Simulation summary

## the product complex of the gas-phase silylation Cu(dmap)2 + SiHCl3 → Cu(SiCl3)(dmap) + Hdmap, doublet; Hdmap: 1-dimethylamino-2-propanol, dmap: 1-dimethylamino-2-propoxide
ωB97X-D3(BJ) results
H–O distance (bond formed in the reaction): 0.98 angstrom
Mayer bond order of the new H–O bond made by the reaction: 0.90

## AlH(CH$_3$)$_2$* dissociation to Al(CH$_3$)$_2$* and H* on the Al/Ni-terminated NiAl(110) surface at a preadsorbed CH$_3$ coverage of 7.5 nm⁻², 0.94 nm² cell
harmonic transition-state theory on RPBE//rev-vdW-DF2 results
remark: the layer has a lower arrangement that the search missed; counts from the reactant's rearranged layer; the top may be too high, as its layer is in a higher form than the reactant's
log10(s$_r$) at 300 °C, with s$_r$ the reactive sticking coefficient without blocking by the layer: -12.2

## NH-terminated TiN(111) (1 ML of NH on the sites of the next N layer), Al atom (in C4H10AlO; bonded to O and C, and to 2 N of the surface) of the adsorbed product of the step N-H* + AlMe2(OiPr) → N-AlMe(OiPr)* + CH4, coverage 1.08 per nm²
PBEsol ΔSCF on r²SCAN+rVV10 geometries results
remark: not checked against measurements; an idealized termination; the product may have lower forms; the hole is probably overscreened in this small cell
core-level Al 2p3/2 binding-energy shift (relative to Al bonded to O and 2 C in gaseous AlMe2(OiPr), after adding the adsorbate-free surface's work function): -3.60 eV

## tetragonal (P42/nmc) HfO2 with uncompensated vacancies on 3.12% of the O sites, clamped to the polar phase's (111) plane at 0% biaxial strain, in its own lowest orientation, Hf32O62 cell
r²SCAN+rVV10 results
remark: this method missed its lab check
total energy relative to the ferroelectric orthorhombic (Pca2_1) film: 73.4 meV per formula unit

## wurtzite GaN (space group P63mc), Al on Ga's site next to Mn on Ga's site, charge -1, spin 5/2, about C1 symmetry, nucleus: Al with 4 N at 1.85 to 1.91 Å, part of the defect, 3.18 Å from the atom with the most spin
r²SCAN on HSE06 geometries results
remark: the isotropic part lacks core polarization
²⁷Al Fermi contact coupling A$_{iso}$: 2.83 MHz
axial part b of the aluminum-27 hyperfine interaction (A∥ = A$_{iso}$ + 2b): 0.55 MHz

## tantalum nitride (space group P$\bar{6}$2m), osmium at the nitrogen position (OsN), rich limits set by the pure elements or spontaneous vacancies, ignoring other compounds
PBEsol on r²SCAN geometries results
remark: not checked against measurements; may not be converged with the cell's size
Os impurity formation energy in the Ta-rich limit, referenced to bulk Os: 6.28 eV
Os impurity formation energy in the N-rich limit, referenced to bulk Os: 8.97 eV

## Al-substituted polar orthorhombic ZrO$_2$ with Al on 12.5% of cation sites and 3.12% of the O sites vacant to compensate it, clamped to the polar phase's (001) plane at 0% biaxial strain, in its own lowest orientation, one quasi-random Zr28Al4O62 cell
r²SCAN+rVV10 results
remark: not checked against measurements; the best-oriented polar phase is strongly distorted
energy relative to the monoclinic film: 16.5 meV per formula unit

## disilicon dinitride oxide (space group Cmc2$_1$), interstitial zirconium atom ($\mathrm{Zr_{i}}$), in the lowest form on its migration path
r2SCAN results
remark: not checked against measurements
trace of the relaxation volume tensor for q = +2, E$_F$ at the VBM: 0.5 Å^3
defect relaxation volume in charge state +2 at E$_F$ = E$_{CBM}$: 21.8 Å^3

## O-covered W(110) (0.50 ML, threefold sites, 2×1), N atom (in C2H6N; bonded to 2 C, and to 2 W of the surface) of the adsorbed product of the step Hf(NMe2)4 → Hf(NMe2)3* + NMe2*, coverage 0.88 per nm²
r²SCAN ΔSCF on r²SCAN+rVV10 geometries results
remark: not checked against measurements; the product may have lower forms
N 1s CLS (reference: N bonded to 2 C and Hf in gaseous Hf(NMe2)4, adsorbate-free surface WF added): 0.59 eV
N 1s BE shift (initial-state only, adsorbate-free surface WF added, vs. N bound to 2 C and Hf in Hf(NMe2)4 gas): 2.93 eV
final-state (screening) part of the N 1s shift (relative to N bonded to 2 C and Hf in gaseous Hf(NMe2)4, after adding the adsorbate-free surface's work function): -2.34 eV

## S at the Mo/TaN coincidence phase boundary, (110) plane of Mo against the N-terminated (0001) plane of WC-type TaN, one solute atom per 1.05 nm², matched at 15:14 surface cells, rotated by 0.4°, TaN strained by 1.4% and -0.7%
r2SCAN results
remark: not checked against measurements; an idealized interface, with no sites tried inside the TaN
E$_{seg}$ at the most favorable segregation site, relative to a substitutional site in bulk Mo (negative if bound): -0.93 eV

## the reaction Si2H6* → 2 SiH3* on Si-terminated tetragonal MoSi2(112) precovered with 6.5 Br per nm², 1.24 nm² cell
r²SCAN+rVV10//rev-vdW-DF2 results
remark: the same calculation in rev-vdW-DF2 missed its lab check on clean surfaces' barriers; the layer has a lower arrangement that the search missed; the surface itself rearranges; DFT didn't follow the whole path
transition-state energy relative to the gas-phase reactant: 1.37 eV
difference in gas-referenced transition-state energy between the covered and clean surfaces (covered − clean): 1.23 eV

## monoclinic zirconia, calcium at the zirconium position adjacent to niobium at the zirconium position (CaZr–NbZr), charge -1
r2SCAN results
Bader effective charge of an individual O atom at a distance of 0.6 Å from the defect center: -1.17 e
O Bader charge averaged over 2 atoms located 2.4 Å from the center of the defect: -1.31 e
Bader effective charge of an individual O atom at a distance of 2.6 Å from the defect center: -1.28 e
net Bader charge of one oxygen atom located 2.9 Å from the center of the defect, for the lower-valued of 2 kinds of site there: -1.34 e
q$_{Bader}$(O) for one atom 2.9 Å from the defect center (higher of 2 distinct values at this distance): -1.24 e
net Bader charge of one oxygen atom located 3.0 Å from the center of the defect, for the lower-valued of 2 kinds of site there: -1.35 e

## O-vacancy–2H complex near the interface of an orthorhombic Hf$_{0.5}$Zr$_{0.5}$O$_2$(100) layer on amorphous SiO$_2$, 3.0 Å into the orthorhombic Hf0.5Zr0.5O2 from interface 1
r2SCAN results
remark: one site in one model; a metastable level in HSE06; the passivant doesn't stay bonded at the defect; its depth differs with its charge; the same calculation in HSE06 missed its lab check
thermodynamic transition level (+3/+2) with respect to the valence band maximum of orthorhombic Hf$_{0.5}$Zr$_{0.5}$O$_2$: 1.36 eV

## non-crystalline SiO$_2$ bearing 4.1 fluorine atoms per nm², etch step (*O)2SiF2 + CF4(g) → (*O)SiF3 + *OCF3 (CF4 breaking the Si-O back bond; once the site has reacted with 1 HF), at the Si that starts bonded to F at 1.56, F at 1.57, O at 1.60 and O at 1.60 Å, whose 1.60 Å bond breaks, 1.45 nm² cell
HSE06-D3(BJ)//r²SCAN+rVV10 with a CCSD(T) cluster correction results
remark: r2SCAN+rVV10 missed its lab check on barriers; one patch of a glass that a learned potential made; one site of one small amorphous model; the surface is metastable, as it has a lower form
E(TS) − E(adsorbed reactants): 3.52 eV
E$_{TS}$ (relative to separated reactants): 3.33 eV
E$_a$ (reverse): 3.55 eV
overall activation barrier ΔE‡ (largest uphill difference between any state and a subsequent one): 3.52 eV

## nickel monosilicide (space group Pnma), random substitution of silicon by aluminum, 6.2 per 100 lattice sites, or 12% of the Si sites
r²SCAN on PBEsol geometries results
approximate percentage of the projected density of states at E$_F$ on Ni atoms: 82 %
approximate percentage of the projected density of states at E$_F$ on Si atoms: 17 %
approximate percentage of the projected density of states at E$_F$ on Al atoms: 1 %

## otherwise clean Si(001)-2×1 with one C atom replacing the atom at the nearest equivalent top site not bonded to the site, reaction SiH2Cl* → SiHCl* + H* (decomposition of an adsorbed fragment; the group's H moves to a surface Si atom that is three or more bonds from its site, and its Si atom bonds to a surface C atom that is two bonds from its site) at the two atoms of one dimer (Si-SiH2Cl and Si-Cl), 2.36 nm² cell
transition-state theory on HSE06-D3(BJ)//r²SCAN+rVV10 results
remark: r2SCAN+rVV10 missed its lab check on barriers; a lower path may exist; its electronic state is in doubt; the reference surface relaxed to a lower form
log10 of the rate constant in s⁻¹ at 400 °C: 0.7
log10 of the rate constant in s⁻¹ at 600 °C: 3.4